Calculated properties

crystal  case  theory  remark  Ge share of the CB edge [%]  conduction band edge spin splitting (minority minus majority) [eV]
AlAs (F-43m) with Ge on 1.56% of the Al sites (3.4×10²⁰ cm⁻³)  periodic array of neutral dopants, at the undoped r2SCAN lattice, no spin-orbit coupling  TASK on r²SCAN geometries  not checked against measurements  2.4  0.017